Calculated properties

- Br⁻ + CuBr dissociation channel of isolated CuBr2⁻: ωB97M-V//ωB97X-D3(BJ) (remark: not checked against measurements; the double hybrid and the other functionals disagree) ΔE of dissociation at 0 K 2.95 eV
- F⁻ + SiH2I dissociation channel of isolated SiH2FI⁻: ωB97M-V//ωB97X-D3(BJ) (remark: not checked against measurements) ΔE of dissociation at 0 K 3.52 eV
- dissociation of W(NH2)3⁺ into W(NH2)2⁺ and NH2 in the gas phase: ωB97M-V//ωB97X-D3(BJ) (remark: not checked against measurements; a ground state's spin is unsure) ΔE of dissociation at 0 K 4.41 eV
- the gas-phase dissociation CH3CCl3⁺ (in loosely held pieces) → CCl3CH2⁺ (rearranged) + H, parent molecule: 1,1,1-trichloroethane: ωB97M-V//ωB97X-D3(BJ) (remark: not checked against measurements) ΔE of dissociation at 0 K 1.36 eV
- fragmentation of gaseous GeH2F⁺ to GeHF⁺ and a neutral H atom: ωB97M-V//ωB97X-D3(BJ) (remark: not checked against measurements) ΔE of dissociation at 0 K 3.29 eV
- gas-phase dissociation InCl2(OEt)⁺ → InCl2⁺ + OEt: ωB97M-V//ωB97X-D3(BJ) (remark: not checked against measurements; a structure keeps a stray imaginary mode; the ion is at best metastable) ΔE of dissociation at 0 K 1.62 eV
- gas-phase dissociation AlMe2(OSiH3)⁺ → AlMe2 + SiH3O⁺ (rearranged): ωB97M-V//ωB97X-D3(BJ) (remark: not checked against measurements) ΔE of dissociation at 0 K 2.89 eV
- the gas-phase dissociation HfCl3(NCO)⁺ → HfCl3 + NCO⁺: ωB97M-V//ωB97X-D3(BJ) (remark: not checked against measurements) ΔE of dissociation at 0 K 6.02 eV
- SiCl⁻ + OH dissociation channel of gas-phase SiCl(OH)⁻: ωB97M-V//ωB97X-D3(BJ) (remark: not checked against measurements) ΔE of dissociation at 0 K 4.58 eV
- gas-phase dissociation GeMe⁺ → Ge⁺ + CH3: ωB97M-V//ωB97X-D3(BJ) (remark: not checked against measurements) ΔE of dissociation at 0 K 3.37 eV
- gas-phase reaction BF2(OH2)⁻ (weakly bound complex) → BF(OH2) + F⁻: ωB97M-V//ωB97X-D3(BJ) (remark: not checked against measurements; a ligand is only loosely held, with no true bond) ΔE of dissociation at 0 K 3.21 eV
- gas-phase fragmentation of the SiH2Br2⁻ anion to SiHBr2⁻ and atomic hydrogen: ωB97M-V//ωB97X-D3(BJ) (remark: not checked against measurements) ΔE of dissociation at 0 K 1.84 eV